CsPbClI2 in P4/mmm was studied in DFT-PBE, where its directional harmonic mean hole mass ⟨1/mh*⟩⁻¹ equals 0.175 m₀.